* H-terminated Si$_{0.5}$Ge$_{0.5}$(100)-(2×1) with one H per dimer atom, etch step (*Si)2(*SiH)GeH → the surface without it + GeH2(g) (GeH2 leaving, with its neighbour's H), at the Ge that starts bonded to H at 1.54, Si at 2.40, Si at 2.41 and Si at 2.44 Å, whose 2.41 Å bond breaks, whose 2.40 Å bond breaks, whose 2.44 Å bond breaks, 1.22 nm² cell: r²SCAN+rVV10 (remark: one random arrangement of the alloy; the saddle covers only part of the step) ΔZPE‡ -0.07 eV
* bare m-HfO$_2$($\bar{1}$11), reaction Ta(NMe2)5 → Ta(NMe2)4* + NMe2* (dissociative adsorption), lateral cell area of 1.31 nm²: r²SCAN+rVV10 ZPE correction to the activation barrier, relative to the adsorbed state -0.03 eV, change in the transition-state energy on including ZPE, versus separated reactants -0.04 eV, zero-point energy correction to the adsorption energy before reaction -0.01 eV, change in zero-point energy from the separated reactants to the product -0.02 eV